First-principles data

ordered AuCd0.5Zn0.5 (P4/mmm), started as Cmmm by LDA (VWN) (remark: doubtful: it includes the strain energy of another functional's geometry) -> total energy with respect to the P4/mmm structure 53.72 meV atom⁻¹